First-principles data

TiMoC (titanium molybdenum carbide) (R3m), Nb_Mo center (site 2 of 2), substitution level 1/8 / DFT (PBEsol) / near-Fermi-level density of states (DOS, window half-width ≈ 0.4 eV): 0.771 states/eV per atom
intermetallic Pt12GaSn3 (P4/mmm), v_Pt^{0} center (site 5 of 5), 32-atom simulation cell / SOGGA / near-Fermi-level density of states (DOS, window half-width ≈ 0.4 eV): 0.394 states/eV per atom